Computed values

[r2SCAN] GaSc4S2 in Cmcm: incompressibility = 91 GPa
[PBEsol] SnPt2Y in P63/mmc: incompressibility = 145 GPa
[r2SCAN] Sc5GeTe5 in C2/m: volume per atom = 26.6 Å3/atom
[r2SCAN] AuZnCsSe2 in Cmme: density = 6.27 g/cm3, E_hull (compound itself excluded from the hull) = -12 meV/atom, cohesive energy = 3.02 eV atom⁻¹
[TASK] Li2MgGeO4 in Pmn21: theoretical TASK lowest direct band gap minus fundamental band gap = 0.04 eV
[r2SCAN+rVV10] Ga4HgAs4Se in Imm2: theoretical energy band gap = 0.62 eV
[Boltzmann equation in r2SCAN, with Te's mass set to 300] SnLa2Te in I41/amd, temperature: 300, mass of: Te, mass: 300.0: average phonon linewidth-to-frequency ratio at 300 K from the r2SCAN Boltzmann transport equation with the mass of one element modified = 0.56 %, relative coherence contribution to the lattice thermal conductivity at 300 K (BTE, r2SCAN, one element's mass changed) = 1.96 %, r2SCAN BTE 4ph share of heat-carrying phonon scattering at T = 300 K with mass substitution on one element = 11.5 %, Λ50 at 300 K (phonon BTE, r2SCAN, mass of one element changed) = 44.8 nm
[r2SCAN] BiZrSc in I4/mmm: incompressibility = 80 GPa